Simulation summary

Ag<sub>2</sub>PdO<sub>2</sub> (Immm) (+0.75% shear strain between [010] and [001]) was studied in LAK, where its calculated electronic band gap equals 0.27 eV.

Within MACE-MPA-0+D3(BJ) (machine-learned potential), In<sub>2</sub>GaAlO<sub>6</sub> (Cm) (-1% biaxial strain in the (001) plane) is found to have a strain energy of 1.477 meV per atom and a mean in-plane stress (negative in compression) of -2.053 GPa.